{"compound": "NbRuB", "space_group": "Pmma", "system": "(101) surface", "method": "DFT-r2SCAN", "surface energy [J/m²]": 3.19}